Crystal, Space group, System, Functional, Remark, Result
bare Mo(110) surface, -, "N atom (in C2H6N; bonded to 2 C, and to 2 Mo of the surface; one of 2 alike) of the adsorbed product of the step Ti(NMe2)3* → Ti(NMe2)2* + NMe2* (earlier: Ti(NMe2)4 dissociates at its bond to NMe2), adsorption density 0.89 nm⁻²", r2SCAN+rVV10, the product may have lower forms, minimum N–C bond length 1.46 Å; longest N-C bond distance 1.47 Å; min. N-Mo bond length (to surface) 2.18 Å; maximum N–Mo bond distance to the substrate 2.25 Å; perpendicular height above the outermost heavy atom of the adsorbate-free substrate 1.9 Å
hydroxyl-covered (0001) face of alpha-Al2O3 with 15.3 bridged OH groups/nm², -, "band of the Al-O stretch of OH bonded to two Al (one mode per cell) at the reacting site after the step O-SiMe3* + AlMe3 → O-AlMe2* + SiMe4 (earlier: SiMe3(NMe2) binds at O-H and loses NMe2 as HNMe2), cell covering 1.4 square nanometres", PBEsol, the product may have lower forms, average interatomic distance in the bonds that stretch 1.820 Å
"hydroxylated α-cristobalite SiO2(101) (single silanols, 4.9 OH/nm²)", -, "reaction O-Pd(acac)* + H2 → O-PdH* + Hacac (co-reactant's ligand exchange; following O-H* + Pd(acac)2 → O-Pd(acac)* + Hacac; the grafted Pd is bonded to one O and one OH of the surface), calculated in a cell of 1.63 square nanometers", r2SCAN+rVV10, -, equilibrium length of the product's newly created Pd-H bond 1.50 Å
bare Au(111), -, "surface Au atom (bonded to 9 Au, and to Si of the adsorbate; 0.2 Å above the adsorbate-free surface's top heavy atom) beside the adsorbed product of the step SiMe3(NMe2) → SiMe3* + NMe2*, coverage 0.86 per nm²", r2SCAN on r2SCAN+rVV10 geometries, the real surface's full reconstruction is left out; the product may have lower forms, Q_Bader of Au (ground state) -0.43 e; q_Bader(Au) with the core hole (hole charge included) -0.08 e
hydroxylated (-111) face of monoclinic-phase HfO2 with singly coordinated OH at 2.3 nm⁻² and bridging OH at 2.3 nm⁻², -, "gain peak (mostly the C-C stretch of CH bonded to two C and Ru) in the infrared difference spectrum (after less before, reacting groups only, field normal to the surface, 20 cm-1 line width) of the step O-H* + Ru(EtCp)(dmpd) → O-Ru(EtCp)* + Hdmpd (dmpd = 2,4-dimethylpentadienyl), cell covering 1.3 square nanometres", r2SCAN+rVV10, such values missed their lab check in r2SCAN+rVV10; the product may have lower forms, harmonic frequency 1376 1/cm
amorphous GaZnO_x (Ga/Zn = 2/1), -, "Ga atom (bonded to 4 O; to 5 O without the defect; 2.38 Å from the defect) at an O vacancy (charge 0; the missing O was bonded to 2 Ga and 1 Zn; nearest metals Ga at 1.7 Å, Zn at 1.7 Å, Ga at 2.4 Å, Ga at 3.2 Å and Ga at 3.5 Å)", LAK on r2SCAN geometries, such values missed their lab check; a learned potential made the glass, nuclear quadrupole coupling constant C_Q of ⁷¹Ga -15.4 MHz
polar orthorhombic (Pca21) Hf0.5Zr0.5O2 with Eu on 12.5% of the cation sites and compensating vacancies on 3.12% of the O sites, -, "stress-free, one quasi-random Hf14Zr14Eu4O62 cell", HSE06, -, mean static relative permittivity at constant strain 24.3; static dielectric constant along the long a axis at fixed strain 20.5; ε_b at fixed strain (static) 24.4; static relative permittivity ε_r along the polar c-axis at constant strain 28.0
bare (10-10)-oriented AlN surface, -, "ordered monolayer of the carboxylic acid C12H22O2 (R-COOH → RCOO* + H*, R = undec-10-enyl, H* on a surface anion), grafting density 2.59 molecules/nm², 2 per simulation cell", rev-vdW-DF2, -, number of gauche defects in the tails 2 per cell; number of adsorbate–surface bonds averaged over the molecules 2 per molecule; average O–Al bond length (molecule–surface) 1.88 Å
Ga_Hf defect near the interface between amorphous HfO2 and the amorphous InGaZn4O7 beneath it, -, "1.2 Å deep in the a-HfO2 layer measured from interface 2, bonded to 6 O", HSE06, one site in one model; involves a charge at which the stack's own anions bond to each other; not converged with the cell's size; this method missed its lab check, "E_t − E_v (+1/-1), a-InGaZn4O7 1.27 eV; energy from the +1/-1 transition level up to the amorphous InGaZn4O7 CBM 1.20 eV; E_t − E_v (+1/-1), a-HfO2 1.26 eV; energy from the +1/-1 transition level up to the amorphous HfO2 CBM 4.30 eV"
AlCl3 adsorbed on Al/Ni-terminated NiAl(110) precovered with 3.0 (EtCp) per nm², -, 1.64 nm² cell, rev-vdW-DF2, this method missed its lab check on clean surfaces; the clean surface's cell may differ in width; it binds differently on the clean surface, "change in adsorbate binding energy from the clean surface (positive = weakened, negative = strengthened) 0.26 eV"
the reaction TaBr* → Ta* + Br* on Si-terminated TaSi2(10-12) precovered with 15.7 Si per nm², -, 1.53 nm² cell, RPBE//rev-vdW-DF2, this method puts whole depositions too far uphill; the surface itself rearranges; the layer rearranges into a lower form than its reference; an adsorbed state may be short-lived; the layer has a lower arrangement that the search missed; the layer is metastable, "reaction energy relative to isolated adsorbed species, without coadsorbate interactions 0.79 eV"
F⁻ attack on a Si(GeH3)(SiH3)(OH)-GeH3 cluster representing SiGe with Si–Ge bond rupture in aqueous medium, -, "explicit solvation by 3 further H2O, 1 mol dm⁻³ etchant, by an associative mechanism", PBE0-D3(BJ)/SMD//B3LYP-D4, this method missed its lab check; ωB97M-V's barriers for Ge and SiGe are far above those from measured etch rates, "ΔG‡(25 °C, largest rise from reactants or any earlier minimum) 50.1 kJ mol⁻¹; log10(k_Eyring/s⁻¹) per bond at 25 °C with 1 mol/L etchant 4.0"
β-Si3N4(0001) with 6.0 NH2 and 6.0 NH per nm², -, "etch step (*N)2ZrF2 + HF(g) → (*N)ZrF3 + *NH (HF breaking the Zr-N back bond; once the site has reacted with 1 HF; Zr in place of the reacting Si atom; the site also has a dative bond to *NH; the site also has a dative bond to *NH2), 1.50 nm² cell", r2SCAN+rVV10, the saddle covers only a later part of the step; the saddle may be that of another motion, Zr-F distance at the transition state (a bond that the reaction forms) 1.98 Å; N-H distance at the transition state (a bond that the reaction forms) 1.01 Å; fluorine–hydrogen separation in the transition state for the bond that breaks 3.68 Å; zirconium–nitrogen separation in the transition state for the bond that breaks 3.37 Å
"slab model of the orthorhombic Pca21 ZrO2 (101) surface (free-standing, 8 cation layers)", -, "polarization along c, fluorine substituted for oxygen 2:1 on both surfaces, 3 O replaced per surface per 37 Å² cell", r2SCAN on r2SCAN+rVV10 geometries, not checked against measurements; includes the effect of the field from its faces' net charge; it may have no barrier to the lower form; only metastable, "surface excess energy per unit area, averaged over the top and bottom surfaces and referenced to the crystal and free HF and H2O at 0 K -1.065 J/m2; total energy referenced to the monoclinic (P21/c) bulk crystal and isolated HF and H2O at T = 0 K -258.0 meV per cation"
"h-BN monolayer, free-standing, with a 21.8° tilt grain boundary of 5- and 7-membered rings with like-atom N-N bonds, and one Re atom", -, -, rev-vdW-DF2 on r2SCAN+rVV10 geometries, the same calculation in r2SCAN+rVV10 missed its lab check; the saddle is unconfirmed, "E_TS (through-sheet penetration, free atom = 0) 0.59 eV; energy of the penetration transition state referenced to the adatom on the pristine sheet 0.77 eV"
Si–Si bond rupture in aqueous medium with OH⁻ as the etching species (silicon represented by the cluster SiH2(SiH3)–SiH3), -, "explicit solvation by 4 further H2O, 1 mol dm⁻³ etchant, by an associative mechanism", ωB97M-V/SMD//B3LYP-D4, this method missed its lab check, "ΔG‡(25 °C, largest rise from reactants or any earlier minimum) 48.1 kJ mol⁻¹; log10(k_Eyring/s⁻¹) per bond at 25 °C with 1 mol/L etchant 4.4; per-bond log_10(k_TST/L mol⁻¹ s⁻¹) at 25 °C in the dilute limit 4.4"
aqueous-phase scission of the Si-C linkage by NH2O⁻ in the Si(OSiH3)2(OH)-CH3 cluster representing an organosilicate low-κ dielectric, -, "explicit solvation by 3 further H2O, 1 mol dm⁻³ etchant, associative mechanism as an alternative to the lowest route found", ωB97M-V/SMD//B3LYP-D4, this method missed its lab check, "ΔG‡(25 °C, largest rise from reactants or any earlier minimum) 150.4 kJ mol⁻¹"
tetragonal germanium dioxide, -, "substitutional arsenic impurity at the germanium site (As_Ge), charge 0, spin 1/2, about D2h symmetry, nucleus: Ge with 6 O at 1.88 to 1.91 Å, 3.45 Å from the atom with the most spin, mean of 4 alike", DD-PBE0 on HSE06 geometries, this charge is never the stable one, C_Q(⁷³Ge) 16.8 MHz; integrated spin magnetization in the atom's Voronoi volume 0.005 electrons
cubic diamond (carbon), -, "complex formed by a substitutional boron atom and a substitutional oxygen atom (B_C–O_C), lowest-energy configuration for each charge state", HSE06, the spin is unsure, "Fermi level above E_V at which the stable charge state changes between 0 and -1, for a hydrostatic volume change of -1.5% 3.649 eV; Fermi level above E_V at which the stable charge state changes between 0 and -1, for a hydrostatic volume change of +1.5% 3.496 eV; thermodynamic transition level 0/-1 above the valence band edge for -2% biaxial strain on (001), in the most stable defect orientation 3.497 eV; thermodynamic transition level 0/-1 above the valence band edge for +2% biaxial strain on (001), in the most stable defect orientation 3.083 eV; ε(0/-1) − E_VBM for the lowest-energy orientation under [110] uniaxial stress at -1% strain 3.496 eV; ε(0/-1) − E_VBM for the lowest-energy orientation under [110] uniaxial stress at +1% strain 3.491 eV"
polar orthorhombic Hf0.5Zr0.5O2 (space group 29) with a cation-site Ce fraction of 12.5%, -, "(111) layer under equibiaxial strain of +2%, one Hf14Zr14Ce4O64 special quasi-random cell, domain-wall-free switching through Pbcm with oxygen displaced across the cation layers", PBEsol, the same calculation in r2SCAN+rVV10 missed its lab check; real films switch at far lower fields, "intrinsic E_c from the steepest slope of the path (forward) 15.3 MV/cm; intrinsic coercive field from the maximum slope of the switching path, backward 15.7 MV/cm"
"SiH2I2 on CoSi(100) (Co/Si termination) precovered by N,N′-dimethylacetamidinate at 3.2 per nm²", -, "1.56 nm² cell, Me-amd: N,N'-dimethylacetamidinate", optB88-vdW//rev-vdW-DF2, the same calculation in rev-vdW-DF2 missed its lab check on clean surfaces; it may split as it lands; the layer has a lower arrangement that the search missed, "adsorption energy, with more negative values meaning stronger binding -0.77 eV"
thermal ALD cycle RuO4 → purge → Al(C2H5)3 → purge for RuAl on the Al/Ru-terminated (110) surface of RuAl, -, "doses: 10 Pa for 2 s then 100 Pa for 10 s, with 5 s purges", a mean-field microkinetic model on optB88-vdW//rev-vdW-DF2 (worse than guessing on published processes), "this model missed its lab check; saturation is unsure, as dense layers rebuild the surface; no growth of RuAl, with solid Al2O3 favoured; that may be false, as this functional puts deposition too far uphill", net Al loading per cycle at T = 100 °C 0.00 atoms/nm²; net Ru loading per cycle at T = 100 °C 0.00 atoms/nm²; net Al loading per cycle at T = 200 °C 0.00 atoms/nm²; net Ru loading per cycle at T = 200 °C 0.00 atoms/nm²
silicon carbide, "F-43m, #216", "Si-site V at a perfect (undissociated) screw dislocation, Burgers vector 1/2⟨110⟩, line along ⟨110⟩, core structure: glide set, reconstructed with a double period, one defect per 12.3 Å of line", r2SCAN, this method missed its lab check in Si, "dislocation binding energy with the Fermi level at the middle of the band gap, positive if attractive, defect charge +1 in the bulk and 0 at the dislocation core 0.97 eV; binding energy to the dislocation in charge state +1 (positive = attractive) 0.85 eV; binding energy to the dislocation in charge state 0 (positive = attractive) 1.18 eV"
HfHF adsorbed on the Hf/N-terminated HfN(100) surface, -, -, r2SCAN+rVV10//rev-vdW-DF2, the same calculation in rev-vdW-DF2 missed its lab check, formation energy referenced to solid hafnium and HF gas -2.37 eV